First-principles data

Within optB88-vdW//rev-vdW-DF2, acetylacetonate transfer from adsorbed Al(CH3CH(CH2)CH3)(acac) to the Al/Ni-terminated NiAl(110) surface leaving adsorbed Al(CH3CH(CH2)CH3) (acac: acetylacetonate) (remark: the same calculation in rev-vdW-DF2 missed its lab check; DFT didn't follow the whole path) is found to have an activation barrier from the adsorbed reactant of 1.06 eV.